{"formula": "ZrNH", "sg": "F-43m", "case": "(110) surface, 3.5 Å film", "xc": "HSE06", "slab thickness d between the centres of the outermost atoms [Å]": 2.142, "minimum interatomic distance [Å]": 1.985}
{"formula": "tetragonal intermetallic ScCo2Sn", "sg": "P4/mmm", "lab value": "ScCo2Sn (Fm-3m): saturation moment per atom = 0.255 μB (at 4.2 or 5 K)", "xc": "LDA", "net magnetization [μB per atom]": 0.18}
{"formula": "rhombohedral intermetallic Sr2PdAl", "sg": "R3m", "case": "(11-20) facet, 17.4-Å-thick slab", "xc": "SG4", "remark": "doubtful: it includes the strain energy of another functional's geometry", "surface energy per unit area [J/m²]": 0.69}
{"formula": "Mg2Ge3O8", "sg": "P63mc", "xc": "TASK", "calculated widest DOS gap near the Fermi level EF [eV]": 4.764, "calculated gap between the highest occupied and lowest unoccupied levels [eV]": 4.764}